First-principles data

Within r2SCAN+rVV10 on rescaled rev-vdW-DF2 geometries, diffusion of subsurface N toward the stepped Ir(211) surface (adsorbate density 5.5 N nm⁻² (4/cell), subsurface-to-surface path of the weakest-bound atom between its lowest-energy sites, initial depth up to 2.15 Å, remaining adsorbates on the surface) (remark: not checked against measurements) is found to have an E_a (overall, without ZPE) of 0.40 eV.
The reaction SiH2(g) + Cl* → SiH2Cl* (insertion in a surface bond) at a surface Ge atom on Cl/Ge(001)-(2×1) (periodic surface cell, 2.56 nm²) was studied in rev-vdW-DF2//r2SCAN+rVV10 (remark: not checked against measurements; a structure isn't fully relaxed), where its ΔE_ads before reaction (negative if bound) equals -1.25 eV.
The band of the bend of OH bonded to Si (the lower in wavenumber of 2 such; 3 modes per cell) at the reacting site before the step O-H* + O-Ru(C5H5)* → (O)2Ru* + CpH (earlier: RuCp2 binds at O-H and loses Cp as CpH) on amorphous SiO₂ with a surface OH density of 4.1 nm⁻² (supercell cross-section 1.5 nm²) was studied in rev-vdW-DF2 (remark: not checked against measurements; one small patch, and a learned potential made the glass), where its IR intensity per cell with the field normal to the surface equals 71 km/mol.
Within r2SCAN+rVV10, the reaction In-O + HCl → In-Cl + H-O of one molecule with one In-O bond in vitreous InGaZnO₄ (at one 2.12 Å bond picked for a low transition state, with the attacked In bonded to 6 O, and the leaving O to 1 Zn and 2 In at angles of 116° and 138° to the bond, before the molecule comes) (remark: a learned potential made the glass) is found to have a QTAIM charge of the attacked In center of 1.94 e and a q_Bader(leaving O) of -1.27 e.
Within r2SCAN on HSE06 geometries, the Zn–Zn complex (ZnAl–ZnAl) in α-aluminum(III) oxide (charge 0, spin 1, about Ci symmetry, nucleus: O with 2 Al at 1.85 to 1.94 Å and 2 Zn at 1.98 to 2.16 Å, with the most spin, mean of 2 alike) (remark: HSE06, which gave the structure, may spread the hole too far; in a test radical the isotropic part was over 25% off the all-electron value) is found to have an isotropic ¹⁷O HFCC of -27.0 MHz and a ¹⁷O anisotropic HFCC A_aniso (A∥ = A_iso + 2A_aniso) of -34.5 MHz.
The band of the C-O stretch of CO bonded to Mo (the highest in wavenumber of 3 such; one mode per cell) at the reacting site after the step Mo(CO)6 → Mo(CO)5* + CO* on bare W(110) (1.1 nm² cell) was studied in rev-vdW-DF2 (remark: the product may have lower forms), where its average bond length for the stretching mode equals 1.151 Å.
Within LAK on r2SCAN geometries, β-Ga2O3 (C2/m) with Mn on 4.17% of the Ga sites (1.6×10²¹ cm⁻³) (periodic array of neutral dopants, site beside 6 O, at the undoped r2SCAN lattice, site symmetry m, no spin-orbit coupling) (remark: not checked against measurements; another form is close in energy, and other methods may prefer it) is found to have a calculated average energy above E_V of the second-lowest majority-spin defect band in the gap of 2.81 eV, a calculated lowest energy of the second-lowest majority-spin impurity band in the forbidden gap, measured from the valence-band maximum of 2.74 eV, a calculated upper band edge of the second-lowest majority-spin defect band in the gap, relative to the valence band top of 2.87 eV, an occupation fraction of the 2nd-lowest majority-spin gap-state band of 0.0 %, a share on Mn of the second-lowest majority-spin impurity band in the gap of 66 % and a projection of the second-lowest majority-spin in-gap impurity band onto the atoms adjacent to Mn of 26 %.
Within HSE06 on r2SCAN+rVV10 geometries, an AP-stacked bilayer of GaSe-structured AlSe with the AbbA BaaB stacking sequence (registry given bottom first, anions in caps) (remark: not checked against measurements) is found to have a highest valence-band energy minus the top-side vacuum energy, at 0.21 of the way from the Γ point to the K point of -6.102 eV, a contribution of layer 1 from the bottom to the valence band maximum of 50 %, a contribution of layer 2 from the bottom to the valence band maximum of 50 %, a conduction band edge at M with respect to the vacuum level above the slab of -3.814 eV, a share of the CBM partial charge density in layer 1 from the bottom of 50 % and a share of the CBM partial charge density in layer 2 from the bottom of 50 %.
gaseous SeMe(NiPr2) (name: (diisopropylamido)(methyl)selenium) was studied in ωB97M-V without VV10//ωB97X-D3(BJ), where its total dipole moment equals 0.86 D.
Within ωB97X-D3(BJ), the gas-phase addition Mo((CH3)3CN)2Cl2 + HI → Mo((CH3)3CNH)((CH3)3CN)Cl2I is found to have a ΔS‡ (298 K, 1 bar, singlet path, vs. separated reactants) of -149.5 J/(mol K) and a ZPE correction to the singlet barrier height measured from the isolated reactants of -0.2 kJ mol⁻¹.
Within LC-ωPBE-D3(BJ)/SMD//B3LYP-D4, the wet chemical oxidation of the Si-Si bond of SiH₂(SiH₃)-SiH₃ (Si cluster model) with aqueous H₂O₂ (with 4 more explicit water molecules and 1 mol dm⁻³ etchant, oxidation in more than one step, not the most favourable route found) (remark: this method missed its lab check; a structure keeps a stray imaginary mode) is found to have an overall free-energy barrier ΔG‡ (25 °C, largest climb from the reactants or any earlier minimum) of 147.7 kJ mol⁻¹.
Within r2SCAN molecular dynamics, the As primary knock-on atom (PKA) in aluminium arsenide (space group F4̄3m, #216) (144-atom simulation box at 0 K, one trajectory at recoil energy 32.6 eV, 4 bonded Al neighbours, knock-on direction tilted approx. 3° from [110] and 33° from the direction towards one of them, As atom 4.0 Å forward along the recoil axis and 0.2 Å off it) is found to have a number of Al lattice sites left unoccupied of 1, a number of As lattice sites left unoccupied of 0.00, a number of displaced atoms remaining (interstitial, off-site or antisite) of 1, a N_repl (same-species replacements) of 1 and a final distance of the primary recoil atom from its original lattice site of 0.2 Å.